Computed values

LiCu2BP2O10H2 (space group C2/c) | r2SCAN meta-GGA | Cu magnetic moment 0.72 μ_B
Sr3InO (space group C2/m) | r²SCAN+rVV10 | In magnetic moment 0.04 μ_B
VTiNa2O5 (space group Cmc2_1) | r²SCAN+U | V magnetic moment 0.70 μ_B
VUSe3 (space group Pnma) | r2SCAN meta-GGA | U magnetic moment 2.25 μ_B | V magnetic moment 2.26 μ_B
PuFr5O6 (space group C2/m) | r²SCAN+U | Pu magnetic moment 1.31 μ_B
CuMg14VO16 (space group Pmmm) | r²SCAN+U | Cu magnetic moment 0.32 μ_B | V magnetic moment 1.82 μ_B
EuAu2 (space group Imma) | r2SCAN meta-GGA | Eu magnetic moment 6.83 μ_B
Ni10YBa (space group Pmmm) | r2SCAN meta-GGA | Ba magnetic moment -0.05 μ_B | Y magnetic moment -0.08 μ_B
MgZr3Co4 (space group R-3m) | r2SCAN meta-GGA | Mg magnetic moment -0.07 μ_B
YTiCo4 (space group F-43m) | r2SCAN meta-GGA | Y magnetic moment -0.27 μ_B | Ti magnetic moment -1.11 μ_B | Co magnetic moment 1.52 μ_B
Ir3MnV2 (space group Cmmm) | r2SCAN meta-GGA | V magnetic moment -1.02 μ_B | Mn magnetic moment 3.38 μ_B
CeAmZr2O7 (space group Imma) | r²SCAN+U | Ce magnetic moment 0.92 μ_B | Am magnetic moment 5.43 μ_B
VScKCl6 (space group P-31c) | r²SCAN+U+rVV10 | V magnetic moment 2.49 μ_B
CaAg2NpS4 (space group I-4m2) | r2SCAN meta-GGA | Np magnetic moment 2.97 μ_B
ZnEuCl4 (space group I4_1/a) | r²SCAN+rVV10 | Eu magnetic moment 6.88 μ_B
AmCu3S3 (space group P-31m) | r2SCAN meta-GGA | Cu magnetic moment -0.08 μ_B | Am magnetic moment 6.06 μ_B | S magnetic moment -0.08 μ_B
quadruple perovskite Fe4CdCu3O12 | r²SCAN+U | Cu magnetic moment 0.08 μ_B
SnPuCsCl6 (space group P312) | r²SCAN+U | Pu magnetic moment 4.72 μ_B
CeEuV2O8 (space group I-4m2) | r2SCAN meta-GGA | Ce magnetic moment 0.58 μ_B | Eu magnetic moment 6.24 μ_B
CuIr2Ni (space group P4mm) | r2SCAN meta-GGA | Ni magnetic moment 0.48 μ_B
Ni5Ir (space group P4/mmm) | r2SCAN meta-GGA | Ir magnetic moment 0.62 μ_B
GaCo2Ti3 (space group P4/mmm) | r2SCAN meta-GGA | Co magnetic moment 1.52 μ_B
Fr3PuO4(OH)2·3H2O (space group C2/c) | r²SCAN+U | Pu magnetic moment 0.97 μ_B
Li2RhOsO6 (space group R3) | r2SCAN meta-GGA | Os magnetic moment 0.33 μ_B